First-principles data

crystal, symmetry, case, theory, surface energy [J/m2]
Ba₆Al₂Te₃O₁₈, "Immm, #71", (100) surface, r2SCAN, 0.89
HfTa₂Ga₄, "I4/mmm, #139", (110) surface, r2SCAN, 1.89